According to HSEsol, Ag₇Br₄₈Cs₁₆Nd₈Tl (Fm3̄m) (remark: 4f levels left out) has a theoretical Eg of 3.80 eV.